First-principles data

## isolated slab with 12 metal-atom layers built from bulk ferroelectric Pca21 HfO2 in the (110) orientation, polar axis c, bare
r2SCAN+rVV10 results
remark: not checked against measurements
surface stress along the cell's 5.04 Å edge (positive if tensile): -2.64 N/m
surface stress perpendicular to the cell's 5.04 Å edge (positive if tensile): 0.86 N/m
magnitude of the shear surface stress along the cell's 5.04 Å edge: 0.02 N/m